Calculated properties

[r²SCAN+D3(BJ)] NbW3S7Se (P3m1), Sb substituting for S (site 6 of 7), 1 in 21: lattice constant a = 3.237 Å, lattice constant c = 24.84 Å, mean distance from the doped site to its 3 nearest neighbours = 2.769 Å, change in volume per atom = 1.248 %
[HISS] In4Al2N5As (Cm), Si substituting for Al (4-fold site), 1 in 6: density of states within about 0.4 eV of the Fermi level = 0.060 states/eV per atom
[r2SCAN meta-GGA] Ru2B3 (No. 194), boron-site gallium (GaB) (6-fold site), 1 in 24: lattice constant a = 2.933 Å, lattice constant c = 12.90 Å, mean distance from the doped site to its 6 nearest neighbours = 2.333 Å, change in volume per atom = 2.694 %
[DFT (PBEsol)] Cu2CdGeSTe3 (No. 8): shear modulus (Hill average) = 22.69 GPa, Young's modulus (Hill average) = 60.27 GPa, Poisson's ratio (Hill average) = 0.328, longitudinal speed of sound in a polycrystal = 3.873 km/s, transverse speed of sound in a polycrystal = 1.960 km/s, elastic Debye temperature = 222.1 K
[r2SCAN meta-GGA] Y3Au2Al3 (P31m), Cd substituting for Au, 1 in 6: lattice constant a = 7.146 Å, lattice constant c = 4.102 Å, mean distance from the doped site to its 9 nearest neighbours = 3.004 Å, change in volume per atom = 1.122 %
[r2SCAN meta-GGA] Mg7Au2In (No. 139): density of states within about 0.4 eV of the Fermi level = 0.365 states/eV per atom
[MACE-MPA-0 (machine-learned potential)] Nb3V3Pt2 (No. 155): bulk modulus = 202 GPa
[DFT (PBEsol)] La3GaO (P4/mmm), (110) surface, 8.0 Å film: surface energy = 0.75 J/m²
[PET-OMAD-S (machine-learned potential)] Pt5Ni3Si8 (No. 6), neutral platinum vacancy (VPt) (site 1 of 5), 32-atom cell, from the pure elements: defect formation energy = 2.13 eV
[r2SCAN meta-GGA] CaPt2Ga2 (I4/mmm), (100) surface, 8.2 Å film: work function = 3.87 eV
[rev-vdW-DF2] AlGa3TeS2Se (No. 8): volume = 24.8 Å³ per atom
[HSE06 hybrid DFT] Cu2HfSe2Te (No. 2), selenium-site phosphorus (PSe) (next to 3 Cu and 1 Hf), 1 in 8: theoretical widest gap near the Fermi level = 0.620 eV, theoretical gap between filled and empty levels = 0.000 eV
[DFT (PBEsol)] zircon-type YCrO4(110), 10.0 Å film: work function = 4.80 eV
[r2SCAN meta-GGA] B4PAs2Sb(010) (No. 8), 8.5 Å film: theoretical band gap = 0.66 eV
[r²SCAN+rVV10] NbMoSe3Te (No. 164): lattice constant a = 3.437 Å, lattice constant c = 26.63 Å
[optB86b-vdW] CuMn2Sn2 (No. 51), tin-site aluminum (AlSn) (6-fold site), 25% Al: density of states within about 0.4 eV of the Fermi level = 0.739 states/eV per atom, spin polarisation near the Fermi level = -23.05 %, net spin moment of the cell = 10.01 μB, largest spin moment on one atom = 2.800 μB